Simulation summary

According to LAK on r2SCAN geometries, an In atom (neighbours O at 2.10, 2.11, 2.12, 2.12 and 2.29 Å; nearest metal Ga at 3.33 Å; 2.24 Å from the defect) at an O vacancy (charge +2; the missing O was bonded to 3 In and 1 Ga; nearest metals In at 2.0 Å, In at 2.2 Å, Ga at 2.8 Å, In at 2.8 Å and In at 3.5 Å) in a-InGaZnO4 (cooling rate 270 K/ps) (remark: such values missed their lab check, which had only other elements; a learned potential made the glass; the structure isn't a minimum in HSE06; includes a lasting rearrangement of the glass) has a quadrupole coupling C_Q of ¹¹⁵In of 171 MHz and a field-gradient asymmetry η of 0.87.